Computed values

compound & case & functional & remark & result \\
\hline
the reaction SiH4* + F* → SiH3* + HF* on Si-terminated C54-TiSi2(111) & - & rev-vdW-DF2 & the barrier may be far too high, as the path may not begin at the reactant's lowest pose & Si-H distance in the transition state (breaking bond) 1.83 Å; H-F distance in the transition state (forming bond) 1.30 Å; magnitude of the transition state's imaginary frequency (rigid slab) 1126 cm-1; net Bader charge on the adsorbate in the transition state -0.68 e; zero-point correction to the forward barrier -0.10 eV \\
the reaction SiH3Cl* → SiH2Cl* + H* on Si-terminated tetragonal MoSi2(112) precovered with 12.1 O per nm² & 1.24 nm² cell & rev-vdW-DF2 & the layer has a lower arrangement that the search missed; the surface itself rearranges; may include a further rebuilding of the surface & Si-H distance in the transition state (breaking bond) 1.79 Å; magnitude of the transition state's imaginary frequency (rigid slab) 487 cm-1; net Bader charge on the adsorbate in the transition state -0.28 e; zero-point correction to the forward barrier -0.09 eV \\